Computed values

| Formula | Space group | Case | Functional | Computed smallest direct gap [eV] |
|---|---|---|---|---|
| orthorhombic Bi2S2Se(010) | Immm | film thickness 13.8 Å | r2SCAN | 1.277 |